a near-interfacial O vacancy in the am-Al<sub>2</sub>O<sub>3</sub>/ZnO(11-20) heterostructure (5.3 Å into the amorphous Al2O3 from interface 1, total charge +2, reaction: H in the O vacancy + H on a nearby anion → the vacancy + H2) was studied in r²SCAN + harmonic transition-state theory (remark: one path at one site in one model; the reactants have a lower arrangement; only H's modes are counted, with one too many at the saddle; no tunnelling; not checked against measurements), where its forward H/D kinetic isotope effect at 125 °C equals 1.5 and its forward H/D kinetic isotope effect at 400 °C equals 1.2.
an O monovacancy close to the am-SiO<sub>2</sub>/beta-Ga<sub>2</sub>O<sub>3</sub>(-201) heterointerface (6.1 Å into the β-Ga2O3 from interface 1, total charge +2, reaction: H in the O vacancy + H on a nearby anion → the vacancy + H2) was studied in r²SCAN + harmonic transition-state theory (remark: one path at one site in one model; only H's modes are counted; no tunnelling; not checked against measurements), where its forward H/D kinetic isotope effect at 125 °C equals 3.5, its forward H/D kinetic isotope effect at 400 °C equals 2.3, its hydrogen-to-deuterium isotope effect on the backward reaction rate at 125 °C equals 2.6 and its hydrogen-to-deuterium isotope effect on the backward reaction rate at 400 °C equals 2.2.